First-principles data

Compound & System & Functional & Remark & Result \\
\hline
a free-standing (211) film of 5 cation layers cut from antipolar orthorhombic (Pbca) ZrO2 & indexed on a 10.1 × 5.3 × 5.1 Å cell, at -3% biaxial strain, bare & r2SCAN+rVV10 & not checked against measurements & average Bader charge on the cations of cation plane 1, counting inwards from the surface (mean of the two sides) 2.64 e; average Bader charge on the cations of cation plane 2, counting inwards from the surface (mean of the two sides) 2.67 e; average Bader charge on the cations of cation plane 3, counting inwards from the surface (mean of the two sides) 2.67 e \\
one O atom on free-standing monolayer 1H-WSe2 with two Se vacancies, one in each face and as close as they can be & where it lands & r2SCAN+rVV10 & - & highest harmonic normal-mode frequency of the guest with all host atoms fixed 567 cm-1; ω_harm of the guest (2nd highest mode, fixed sheet) 487 cm-1; ω_harm of the guest (3rd highest mode, frozen sheet) 476 cm-1 \\
adsorbed Ni(CO)4 on the Ni-terminated δ-phase Ni2Si(100) slab (lattice parameters b < a < c) with a preadsorbed CH3 coverage of 5.7 nm⁻² & 1.05 nm² cell & rev-vdW-DF2 & the layer rearranges into a higher form than its reference, and a lower one may exist; it may split as it lands & d_min(Ni_ads-Ni_surf) 2.56 Å; smallest bond length between C of the adsorbate and Ni of the surface 1.83 Å; maximum Ni–C bond distance in the adsorbate 1.99 Å; maximum C–O bond distance in the adsorbate 1.18 Å \\
Si44O66 model of amorphous SiOₓ with x = 1.5 & one triplet O2 molecule, at one cell's bottleneck, in a ring of 7 Si and 5 O atoms, centred 2.14 Å from the nearest atom of the undisturbed glass, closest contact O to O 2.55 Å & r2SCAN on r2SCAN+rVV10 geometries & not checked against measurements; the glass is a bond-switching model; the search can miss sites where the gas takes an electron or reacts & permeation energy barrier ΔE_perm (top of the easiest pathway through the glass, with the free gas as zero) 0.77 eV; energy barrier for diffusion along the easiest path through the glass (highest point minus lowest-energy site) 0.85 eV \\
a-GaZnO (Ga:Zn = 5:1) & O atom (neighbours Ga at 1.83 Å (which has 4 O), Ga at 1.87 Å (4 O), Ga at 1.99 Å (5 O)), defect-free, quenched sample 4, 1 eV broadening, energy scale calibrated to ZnO's measured peak & r2SCAN with a full core hole & not checked against measurements; a learned potential made the glass & cross section at the 1st of 4 maxima in the O K-edge NEXAFS spectrum 1.05 Mb; peak absorption cross section at the oxygen K edge (2nd peak out of 4) 1.01 Mb; O K-edge XANES intensity at the top of peak 3 of 4 (as a cross section) 0.76 Mb; absolute height of the 4th of 4 oxygen K-edge XAS peaks 0.44 Mb \\
surface step SiH3N(C(CH3)(NCH3))(CH3)* → SiH2N(C(CH3)(NCH3))(CH3)* + H* on the Sc/Si-terminated ScSi(010) surface (axes c < a < b) & - & harmonic transition-state theory on RPBE//rev-vdW-DF2 & it probably has a faster way to split & decadic logarithm of the forward rate coefficient in s⁻¹ at 200 °C 10.6; decadic logarithm of the forward rate coefficient in s⁻¹ at 300 °C 11.1; decadic logarithm of the forward rate coefficient in s⁻¹ at 400 °C 11.5; log10 of the reverse rate constant in s⁻¹ at 300 °C, per site at unit coverages 7.5; log10 of the reaction probability per incident gas molecule at 300 °C -1.4 \\
amorphous In-Ga-Zn oxide (In:Ga:Zn = 1:1:2) & O atom (bonded to 1 In, 1 Ga and 1 Zn; to 1 In, 1 Ga and 2 Zn without the defect; 1.81 Å from the defect) at interstitial H (charge -1; as a hydroxyl; nearest metals Zn at 2.5 Å, Zn at 2.5 Å, Zn at 2.7 Å, Ga at 2.8 Å and In at 3.1 Å) & LAK on r2SCAN geometries & such values missed their lab check; a learned potential made the glass; it may ionize in a larger cell; metals trap two of the electrons, and in HSE06 such forms are almost never as stable as charge +1; includes a lasting rearrangement of the glass & C_Q(¹⁷O) 3.64 MHz \\
monoclinic Ga2O3 & C(O)-V(O), on the O site with 3 Ga neighbours at a mean 1.91 Å and the O site with 4 Ga neighbours at a mean 2.01 Å, net spin 0 μB at charge +2 and 1 μB at charge +1, in a metastable form at charge +2 & HISS & one charge is never the lowest (negative U); the host also self-traps holes; such values missed their lab check & FWHM at 0 K of the luminescence from hole capture by a centre of charge +1 0.53 eV \\